Computed values

When a (101̄3) slab of BaPr₂Se₃ in P3̄m1 is calculated with r2SCAN+rVV10, the electron work function is 2.17 eV. When ordered Ga₀.₂Al₀.₈P in Cm is calculated with HSE06, the calculated smallest valence-to-conduction band separation at the same k-point is 2.63 eV, the calculated band gap with SOC is 2.49 eV, the calculated density is 2.69 g/cm^3 and the decomposition energy (negative if stable) is 7 meV/atom. When a (112̄0) slab of Cd₄Cu₄InPd in R3m is calculated with r²SCAN, the electron work function is 4.46 eV. We ran linear response in r2SCAN on C₅MoTi₄ in I4/m (spin-orbit: if heavy) and found that its r2SCAN electron-phonon coupling constant λ including any spin-orbit correction is 0.66. We ran r2SCAN+rVV10 on AsPSrTh in I4₁md (temperature: 300, grain: 50) and found that its κL along the highest-κ direction at 300 K (r2SCAN, BTE) is 8.81 W/m-K, its isotropic average of the lattice thermal conductivity tensor at 300 K without isotopic disorder (phonon Boltzmann equation, r2SCAN meta-GGA) is 7.58 W/m-K, its relative weight of four-phonon processes in the scattering of heat-conducting phonons at 300 K (r2SCAN Boltzmann transport) is 7.1 %, its MFP below which phonons contribute 50% of κ_lat at 300 K (r²SCAN, BTE) is 52.1 nm, its lattice thermal conductivity along the a axis at 300 K from the Boltzmann transport equation with r2SCAN is 8.81 W/m-K and its lattice contribution to the thermal conductivity along b at 300 K (Boltzmann transport, r2SCAN meta-GGA) is 8.81 W/m-K. When AlCsTe₂ in C2/c is calculated with HSE06, the calculated smallest valence-to-conduction band separation at the same k-point is 2.78 eV. We ran r2SCAN+D4 on RhBi2 in P-1 and found that its formation energy from the elements is -0.20 eV atom⁻¹. When a (012) slab of BeCs₂SnTe₄ in Fddd is calculated with r2SCAN+rVV10, the surface energy per unit area is 0.20 J/m².